ZrTaMn2Ir2Al2 [P-4m2, No. 115]
functional: DFT (r2SCAN)
principal component of the electric field gradient at the zirconium site: -0.27 ×10²¹ V/m²
η of the EFG at Zr: 0.00
magnitude of the Zr quadrupole coupling constant: 1.14 MHz
highest-frequency Zr NQR line: 0.342 MHz
principal component of the electric field gradient at the tantalum site: 2.76 ×10²¹ V/m²
η of the EFG at Ta: 0.00

Y2MnGaC [P4/mmm, No. 123]
functional: DFT (r2SCAN)
principal component of the electric field gradient at the gallium site: -1.84 ×10²¹ V/m²
η of the EFG at Ga: 0.00
magnitude of the Ga quadrupole coupling constant: 7.63 MHz
highest-frequency Ga NQR line: 3.81 MHz
principal component of the electric field gradient at the carbon site: -0.71 ×10²¹ V/m²
η of the EFG at C: 0.00

Rh2GaAl [P4/mmm, No. 123]
functional: DFT (r2SCAN)
principal component of the electric field gradient at the rhodium site: -0.27 ×10²¹ V/m²
η of the EFG at Rh: 0.00
principal component of the electric field gradient at the gallium site: -0.83 ×10²¹ V/m²
η of the EFG at Ga: 0.00
magnitude of the Ga quadrupole coupling constant: 3.44 MHz
highest-frequency Ga NQR line: 1.72 MHz

Ca2MgNi9 [R-3m, No. 166]
functional: DFT (r2SCAN)
principal component of the electric field gradient at the calcium site: -0.11 ×10²¹ V/m²
η of the EFG at Ca: 0.00
magnitude of the Ca quadrupole coupling constant: 0.104 MHz
highest-frequency Ca NQR line: 0.022 MHz
principal component of the electric field gradient at the magnesium site: 1.32 ×10²¹ V/m²
η of the EFG at Mg: 0.00

EuICl [Pnma]
functional: r²SCAN+rVV10
principal component of the electric field gradient at the europium site: 2.79 ×10²¹ V/m²
η of the EFG at Eu: 0.11
magnitude of the Eu quadrupole coupling constant: 60.9 MHz
highest-frequency Eu NQR line: 18.2 MHz
principal component of the electric field gradient at the iodine site: -8.40 ×10²¹ V/m²
η of the EFG at I: 0.06

TlCrGeS3 [P2_1/m, No. 11]
functional: DFT (r2SCAN)
principal component of the electric field gradient at the germanium site: -9.80 ×10²¹ V/m²
η of the EFG at Ge: 0.09
magnitude of the Ge quadrupole coupling constant: 46.5 MHz
highest-frequency Ge NQR line: 7.74 MHz

CoAl5 [Pmma, No. 51]
functional: DFT (r2SCAN)
principal component of the electric field gradient at the cobalt site: 1.73 ×10²¹ V/m²
η of the EFG at Co: 0.31
magnitude of the Co quadrupole coupling constant: 17.5 MHz
highest-frequency Co NQR line: 3.72 MHz

Ni6Zn5Ge [Cmmm]
functional: DFT (r2SCAN)
principal component of the electric field gradient at the germanium site: 1.28 ×10²¹ V/m²
η of the EFG at Ge: 0.94
magnitude of the Ge quadrupole coupling constant: 6.08 MHz
highest-frequency Ge NQR line: 0.937 MHz

KTlCl4 [I4_1/a, No. 88]
functional: r²SCAN+rVV10
principal component of the electric field gradient at the chlorine site: 20.5 ×10²¹ V/m²
η of the EFG at Cl: 0.04
magnitude of the Cl quadrupole coupling constant: 40.4 MHz
highest-frequency Cl NQR line: 20.2 MHz

Ta10Nb [C2/m, No. 12]
functional: DFT (r2SCAN)
principal component of the electric field gradient at the niobium site: 0.85 ×10²¹ V/m²
η of the EFG at Nb: 0.24
magnitude of the Nb quadrupole coupling constant: 6.57 MHz
highest-frequency Nb NQR line: 1.09 MHz

BaSrZnSe3 [Pnma]
functional: r²SCAN+rVV10
principal component of the electric field gradient at the barium site: -2.69 ×10²¹ V/m²
η of the EFG at Ba: 0.68
magnitude of the Ba quadrupole coupling constant: 15.4 MHz
highest-frequency Ba NQR line: 8.26 MHz
principal component of the electric field gradient at the strontium site: 3.17 ×10²¹ V/m²
η of the EFG at Sr: 0.64

Sr2Au6InAl [C2/m, No. 12]
functional: DFT (r2SCAN)
principal component of the electric field gradient at the strontium site: 1.77 ×10²¹ V/m²
η of the EFG at Sr: 0.27
magnitude of the Sr quadrupole coupling constant: 13.1 MHz
highest-frequency Sr NQR line: 2.16 MHz
principal component of the electric field gradient at the indium site: 8.39 ×10²¹ V/m²
η of the EFG at In: 0.72